Simulation summary

DFT (r2SCAN) predicts that dilute-limit Si incorporation in tetragonal zirconium tantalum carbide (ZrTa3C4) [I4/mmm, no. 139] has an enthalpy of solution of Si substituting for C of 3.22 eV, an E_sol(Si_C) at the solubility limit of 3.48 eV and a misfit volume of substitutional silicon on the carbon sublattice of 11.3 Å3.

DFT (r2SCAN) predicts that dilute-limit Si incorporation in monoclinic titanium niobium carbide (TiNb2C3) [C2/m, no. 12] has an enthalpy of solution of Si substituting for C of 3.27 eV, an E_sol(Si_C) at the solubility limit of 3.79 eV and a misfit volume of substitutional silicon on the carbon sublattice of 10.8 Å3.

DFT (r2SCAN) gives dilute-limit Si incorporation in orthorhombic titanium niobium carbide (TiNb3C4) [Cmmm, no. 65] an enthalpy of solution of Si substituting for C of 3.18 eV, an E_sol(Si_C) at the solubility limit of 3.78 eV and a misfit volume of substitutional silicon on the carbon sublattice of 10.6 Å3.